Calculated properties

Q: What does LDA give for MgSc<sub>2</sub>Al (space group Fm-3m, no. 225)?
A: The average DOS within approximately ±0.2 eV of the Fermi level is 0.673 states/eV per atom and the Fermi velocity averaged over the Fermi surface is 3.065 10⁵ m/s.

Q: What does PBE give for MgGa<sub>2</sub>O<sub>4</sub> (space group I4/mmm, no. 139) (remark: doubtful)?
A: The average DOS within approximately ±0.2 eV of the Fermi level is 0.182 states/eV per atom.